Calculated properties

DFT (r2SCAN) gives triclinic FeCo2NiPd [P-1] (remark: doubtful: it includes the strain energy of another functional's geometry) an energy of mixing from FeCo2Ni2 and FeCo2Pd2 in the C2/m structure of 12.94 meV/atom.